At the ωB97M-V//ωB97X-D3(BJ) level, gaseous Te(OEt)2 (name: diethoxotellurium) (remark: not checked against measurements) shows an IE_v of 8.15 eV, an adiabatic IP of 7.77 eV, an adiabatic electron affinity (EA_a) of 1.17 eV and an anion vertical electron detachment energy (VEDE) of 2.88 eV.
According to CCSD(T)//ωB97X-D3(BJ), gaseous ZnEt (name: ethylzinc) (remark: not checked against measurements) has an IE_v of 7.05 eV, an adiabatic IP of 6.96 eV, an E(neutral) − E(anion) with both at the neutral equilibrium geometry of 0.75 eV, an adiabatic electron affinity (EA_a) of 0.82 eV and an anion vertical electron detachment energy (VEDE) of 0.87 eV.
At the CCSD(T)//ωB97X-D3(BJ) level, gaseous TeCl(OEt) (name: chloro(ethoxo)tellurium) (remark: not checked against measurements) shows an IE_v of 8.45 eV, an adiabatic IP of 8.25 eV, an E(neutral) − E(anion) with both at the neutral equilibrium geometry of 0.40 eV, an adiabatic electron affinity (EA_a) of 1.89 eV and an anion vertical electron detachment energy (VEDE) of 3.29 eV.
According to CCSD(T)//ωB97X-D3(BJ), gaseous MgS (name: magnesium monosulfide) (remark: not checked against measurements) has an IE_v of 7.84 eV, an adiabatic IP of 7.74 eV, an E(neutral) − E(anion) with both at the neutral equilibrium geometry of 1.96 eV, an adiabatic electron affinity (EA_a) of 2.02 eV and an anion vertical electron detachment energy (VEDE) of 2.03 eV.
According to ωB97M-V//ωB97X-D3(BJ), gaseous NiCl2(AsH3) (name: (arsine)dichloronickel) (remark: not checked against measurements; spin-contaminated) has an IE_v of 9.82 eV.
According to r2SCAN-D4//ωB97X-D3(BJ), gaseous IrCp2 (name: bis(cyclopentadienyl)iridium) (remark: not checked against measurements) has an IE_v of 4.54 eV, an adiabatic IP of 4.10 eV, an adiabatic electron affinity (EA_a) of 0.51 eV and an anion vertical electron detachment energy (VEDE) of 1.19 eV.
At the ωB97M-V//ωB97X-D3(BJ) level, gaseous Ni(EtCp)2 (name: bis(ethylcyclopentadienyl)nickel) shows an IE_v of 6.60 eV and an adiabatic IP of 6.24 eV.
At the r2SCAN-D4//ωB97X-D3(BJ) level, gaseous GeClBr (name: bromochlorogermylene) (remark: this method's mean absolute error is over its lab check's limit) shows an IE_v of 9.99 eV.
At the PBE0-D3(BJ)//ωB97X-D3(BJ) level, gaseous InH3(OH2) (name: aquatrihydridoindium) (remark: not checked against measurements) shows an IE_v of 9.73 eV, an AIE (cation is a loosely bound fragment complex) of 8.67 eV, an AEA to a weakly bound anionic complex of fragments of 0.58 eV and a vertical detachment energy of the anion (weakly bound fragments) of 1.68 eV.
According to r2SCAN-D4//ωB97X-D3(BJ), gaseous Zr(OEt)2 (name: diethoxozirconium) (remark: not checked against measurements; a ground state's spin is unsure) has an IE_v of 5.72 eV, an adiabatic IP of 5.53 eV, an E(neutral) − E(anion) with both at the neutral equilibrium geometry of 0.28 eV and an adiabatic electron affinity (EA_a) of 0.54 eV.
At the r2SCAN-D4//ωB97X-D3(BJ) level, gaseous SiBr2I (name: dibromoiodosilyl radical) (remark: not checked against measurements) shows an IE_v of 8.44 eV, an E(neutral) − E(anion) with both at the neutral equilibrium geometry of 2.02 eV, an adiabatic electron affinity (EA_a) of 2.96 eV and an anion vertical electron detachment energy (VEDE) of 3.53 eV.
According to CCSD(T)//ωB97X-D3(BJ), gaseous MgH2 (name: magnesium dihydride) (remark: not checked against measurements) has an IE_v of 9.82 eV and an AIE (cation is a loosely bound fragment complex) of 7.37 eV.